| Crystal | Case | Theory | Remark | Minimum H ion energy to give the threshold recoil (for any lasting damage) [eV] | Minimum He ion energy to give the threshold recoil (for any lasting damage) [eV] | Minimum B ion energy to give the threshold recoil (for any lasting damage) [eV] | Minimum F ion energy to give the threshold recoil (for any lasting damage) [eV] | Minimum Ar ion energy to give the threshold recoil (for any lasting damage) [eV] | Minimum As ion energy to give the threshold recoil (for any lasting damage) [eV] |
|---|---|---|---|---|---|---|---|---|---|
| Si2N2O | recoiling N atom, sinoite structure, axes c < b < a, bonded to 3 Si, 200-atom cell at 0 K, kicked about 3° off [-100], 76° from pointing at a bonded neighbour, on a line that passes 0.2 Å from the N atom 3.9 Å ahead | r2SCAN molecular dynamics | this method missed its lab check in oxides; from the kinematics of one head-on collision with a free atom | 71.9 | 26.0 | 18.3 | 18.4 | 23.4 | 33.9 |
| InGaZnO4 | recoiling O atom, layered, Ga/Zn-ordered structure, axes b < a < c, bonded to 2 Ga and 2 Zn, 182-atom cell at 0 K, kicked along [0.08 1 0.03], 40° from pointing at a bonded neighbour, on a line that passes 0.6 Å from the O atom 3.2 Å ahead | r2SCAN molecular dynamics | this method missed its lab check in oxides; may be off, as a trajectory didn't conserve energy well; may depend on the k-points and the cell's size; from the kinematics of one head-on collision with a free atom | 73.5 | 25.6 | 17.0 | 16.5 | 20.1 | 28.3 |